Simulation summary

Compound & System & Functional & Remark & Average DOS within approximately ±0.2 eV of the Fermi level [states/eV per atom] \\
\hline
IrIn2 intermetallic & (110) slab, about 9 Å thick & rMS-RPBEl & doubtful & 0.454 \\